otherwise uncovered (10-10) surface of GaN, reaction N2H4(g) + Cl* → N2H3* + HCl(g) (exchange with a surface group; the molecule's H atom bonds to the surface group's Cl atom, and the rest of the molecule stays on the surface) at a surface Ga atom, H on an adjacent N, 1.32 nm² surface cell | RPBE//r2SCAN+rVV10 (remark: not checked against measurements; a lower path may exist; the products lie above the transition state; the saddle covers only part of the step; the saddle may be that of another motion) | activation barrier (from the adsorbed state) 1.56 eV | transition-state energy (relative to the separated reactants) 0.17 eV | overall barrier (largest rise from any state to a later one, desorption included) 2.09 eV
Si0.5Ge0.5(100)-(2×1), with one F on each dimer atom, etch step F2(g) → F (on a further Si and a further Ge) + F (on the site's own Ge), with the surface's Si-Ge parted (the first reaction of F2 near the Ge-Ge back bond of (*Ge)GeF3; once the site has reacted with 2 F2), A = 1.22 nm² per surface cell | rev-vdW-DF2//r2SCAN+rVV10 (remark: r2SCAN+rVV10 missed its lab check on barriers; a lower path may exist; another bond may react more easily; one random arrangement of the alloy; the saddle may be that of another motion) | activation barrier (from the adsorbed state) 0.03 eV | transition-state energy (relative to the separated reactants) -0.06 eV | reverse barrier 5.73 eV | overall barrier (largest rise from any state to a later one) 0.03 eV
bare monoclinic ZrO2(-111), reaction AlMe2(OiPr) → AlMe(OiPr)* + Me* (dissociative adsorption), 1.33 nm² cell | r2SCAN+rVV10 (remark: this method missed its lab check on barriers) | activation barrier (from the adsorbed state) 0.65 eV | transition-state energy (relative to the separated reactants) -2.67 eV | reverse barrier 0.32 eV
adsorbate-free GaAs(110), reaction AlMe3 → AlMe2* + Me* (dissociative adsorption), lateral cell area of 1.35 nm² | HSE06-D3(BJ)//r2SCAN+rVV10 (remark: r2SCAN+rVV10 missed its lab check on barriers) | activation barrier (from the adsorbed state) 0.26 eV | transition-state energy (relative to the separated reactants) -1.17 eV | reverse barrier 0.39 eV
α-quartz SiO2(10-10) with 7.6 vicinal silanols per nm², etch step (*O)2Si(OH)2 + H2O(g) → (*O)Si(OH)3 + *OH (H2O breaking the Si-O back bond; once the site has reacted with 1 H2O), 1.31 nm² cell | HSE06-D3(BJ)//r2SCAN+rVV10 (remark: r2SCAN+rVV10 missed its lab check on barriers; a higher saddle may lie on the way) | activation barrier (from the adsorbed state) 1.84 eV | transition-state energy (relative to the separated reactants) 1.18 eV | reverse barrier 1.15 eV
(2×1) Si(100) with one chlorine atom chemisorbed on each atom of the surface dimers, etch step Cl2(g) → Cl (held as an anion, near the surface but with no covalent bond to it) + Cl (on the site's neighbour Si and the site's own Si), with the surface's Si-Si (the named bond) parted (the first reaction of Cl2 near the Si-Si back bond of (*Ge)(*Si)SiCl2; once the site has reacted with 1 Cl2; Ge in place of one of the site's Si neighbours), 1.18 nm² slab model | r2SCAN+rVV10 (remark: this method missed its lab check on barriers; another bond may react more easily; includes the strain of a crowded layer) | activation barrier (from the adsorbed state) 0.87 eV | transition-state energy (relative to the separated reactants) 0.65 eV | reverse barrier 0.40 eV | overall barrier (largest rise from any state to a later one) 0.87 eV
Al(111) surface, no adsorbates or surface termination groups, reaction AlHMe2 → AlMe2* + H* (dissociative adsorption), lateral cell area of 1.10 nm² | rev-vdW-DF2//r2SCAN+rVV10 (remark: r2SCAN+rVV10 missed its lab check on barriers) | activation barrier (from the adsorbed state) 0.65 eV | transition-state energy (relative to the separated reactants) -0.46 eV | reverse barrier 0.05 eV
hydrogen-terminated germanium (110) with one Ge-H bond per top-layer atom, etch step (*Ge)(*GeH)GeF2 + HF(g) → (*GeH)GeF3 + *GeH (HF breaking the Ge-Ge back bond; once the site has reacted with 1 HF), 1.36 nm² slab model | r2SCAN+rVV10 (remark: this method missed its lab check on barriers; a higher saddle may lie on the way) | activation barrier (from the adsorbed state) 1.52 eV | transition-state energy (relative to the separated reactants) 1.11 eV | reverse barrier 1.67 eV
β-ZrF4(100) with one additional formula unit of ZrF4, ligand transfer F* + NbCl5 → Cl* + NbFCl4, which hands Cl to the added Zr atom (originally bonded to 6 F), A = 1.54 nm² per surface cell | ωB97M-V//r2SCAN+rVV10 (remark: r2SCAN+rVV10 missed its lab check on barriers; a higher saddle may lie on the way; a lower path may exist) | activation barrier (from the adsorbed state) 0.48 eV | transition-state energy (relative to the separated reactants) -0.73 eV | reverse barrier (from the adsorbed products) 0.46 eV | overall barrier (largest rise from any state to a later one, desorption included) 1.22 eV
clean InN(10-10), reaction Al(CH3)3(g) → Al(CH3)2* + CH3* (dissociative adsorption; Al(CH3)2 goes to the N atom and CH3 to the In atom) at two top atoms that face each other across a trough (bare In and bare N), 1.61 nm² cell | r2SCAN+rVV10 (remark: this method missed its lab check on barriers) | activation barrier (from the adsorbed state) 0.01 eV | transition-state energy (relative to the separated reactants) -2.53 eV | reverse barrier 0.01 eV | overall barrier (largest rise from any state to a later one) 0.01 eV
(110) facet of CuCl, ligand transfer Cl* + Hhfac → hfac* + HCl, which hands hfac to a top Cu atom (originally bonded to 3 Cl), A = 1.60 nm² per surface cell | RPBE//r2SCAN+rVV10 (remark: r2SCAN+rVV10 missed its lab check on barriers; a lower path may exist; no saddle was found; the product has a lower form; the whole slab distorted, so it may not be the real surface) | activation barrier (from the adsorbed state) 0.99 eV | overall barrier (largest rise from any state to a later one, desorption included) 1.60 eV
hydroxyl-terminated α-Al2O3(0001), 15.3 bridging OH per nm², reaction O-H* + [Cu(iPr-amd)]2 → O-Cu2(iPr-amd)* + HiPr-amd (first ligand exchange; iPr-amd = N,N'-diisopropylacetamidinato), lateral cell area of 1.37 nm² | RPBE//r2SCAN+rVV10 (remark: r2SCAN+rVV10 missed its lab check on barriers) | activation barrier (from the adsorbed state) 1.96 eV | transition-state energy (relative to the separated reactants) 3.25 eV | reverse barrier (from the adsorbed products) 0.61 eV | overall barrier (largest rise from any state to a later one, desorption included) 3.25 eV
β-Si3N4(0001) with 6.0 OH and 6.0 NH per nm², etch step (*N)2(*NH)SiF + HF(g) + NH3(g) → (*N)2SiF2···*NH2 + NH3(g) (HF adding across the Si-N back bond (to *NH), with NH3 as the proton's relay), 1.50 nm² cell | HSE06-D3(BJ)//r2SCAN+rVV10 (remark: r2SCAN+rVV10 missed its lab check on barriers; a lower path may exist; the surface is metastable, as it has a lower form) | activation barrier (from the adsorbed state) 1.69 eV | transition-state energy (relative to the separated reactants) 0.33 eV | reverse barrier (from the adsorbed products) 0.86 eV | overall barrier (largest rise from any state to a later one, desorption included) 1.70 eV
bixbyite In2O3(111) with a bridging hydroxyl coverage of 3.4 OH/nm², reaction OH* + H2S → SH* + H2O (surface group's replacement), lateral cell area of 1.78 nm² | RPBE//r2SCAN+rVV10 (remark: not checked against measurements; a barrierless path may exist; the product isn't quite the equation's; the saddle may be that of another motion) | activation barrier (from an intermediate) 0.18 eV | transition-state energy (relative to the separated reactants) 0.00 eV | reverse barrier (from an intermediate) 0.46 eV | overall barrier (largest rise from any state to a later one, desorption included) 0.18 eV
five-coordinate site of α-AlF3(01-12), ligand transfer F* + HBr → Br* + HF, which hands Br to a top Al atom (originally bonded to 5 F), A = 1.92 nm² per surface cell | rev-vdW-DF2//r2SCAN+rVV10 (remark: r2SCAN+rVV10 missed its lab check on barriers; no saddle was found; the ligand ends on another atom) | activation barrier (from the adsorbed state) 1.23 eV
Ge(001)-(2×1) with all other surface sites capped by H, reaction F* + H* → HF(g) (recombinative desorption) at facing atoms of two dimer rows (Ge-F and Sn-H), lateral cell area of 2.56 nm² | r2SCAN+rVV10 (remark: this method missed its lab check on barriers; a state with two lone dangling bonds may have a lower, spin-polarized form) | activation barrier 1.84 eV | reverse barrier (from the adsorbed products) 0.40 eV | overall barrier (largest rise from any state to a later one, desorption included) 1.84 eV
clean InAs(110) surface, reaction Ga(C2H5)3(g) → Ga(C2H5)2* + C2H5* (dissociative adsorption; Ga(C2H5)2 goes to the As atom and C2H5 to the In atom) at two bonded surface atoms (bare In and bare As), lateral cell area of 1.57 nm² | r2SCAN+rVV10 (remark: this method missed its lab check on barriers; a higher saddle may lie on the way; a lower path may exist) | activation barrier (from the adsorbed state) 0.49 eV | transition-state energy (relative to the separated reactants) -0.87 eV | reverse barrier 0.51 eV | overall barrier (largest rise from any state to a later one) 0.49 eV
Co(0001) surface, no adsorbates or surface termination groups, reaction W(CO)5* → W(CO)4* + CO* (further dissociation; following W(CO)6 → W(CO)5* + CO*; the grafted W is bonded to three Co of the surface), lateral cell area of 0.84 nm² | RPBE//r2SCAN+rVV10 (remark: not checked against measurements; the saddle may be that of another motion) | activation barrier (from the start of the path) 0.26 eV | reverse barrier -0.01 eV
pristine rutile SnO2(110), ligand transfer O* + PF5 → O-PF4* + F*, which hands F to a top Sn atom (originally bonded to 5 O), A = 1.29 nm² per surface cell | ωB97M-V//r2SCAN+rVV10 (remark: not checked against measurements; sensitive to the slab's thickness; the saddle may be that of another motion) | activation barrier (from the adsorbed state) 0.03 eV | transition-state energy (relative to the separated reactants) -1.85 eV | reverse barrier 0.05 eV | overall barrier (largest rise from any state to a later one) 0.03 eV
clean GaSb(110) surface, reaction Ga(C2H5)3(g) → Ga(C2H5)2* + C2H5* (dissociative adsorption; Ga(C2H5)2 goes to the Sb atom and C2H5 to the Ga atom) at two bonded surface atoms (bare Ga and bare Sb), lateral cell area of 1.58 nm² | r2SCAN+rVV10 (remark: this method missed its lab check on barriers) | activation barrier (from the adsorbed state) 0.31 eV | transition-state energy (relative to the separated reactants) -0.87 eV | reverse barrier 0.57 eV | overall barrier (largest rise from any state to a later one) 0.31 eV